DFT results

gaseous MnCl3, name: manganese trichloride by ωB97M-V//ωB97X-D3(BJ) -> energy change of the anion on relaxation from the neutral geometry -0.73 eV